compound, symmetry, functional, remark, E_form [eV/atom]
HfZr2N, Cmc2_1, r2SCAN+SOC, doubtful: it includes the strain energy of another functional's geometry, -1.0
Cu4Rh2TiAl5, I4/mmm, GGA-PBEsol, -, -0.5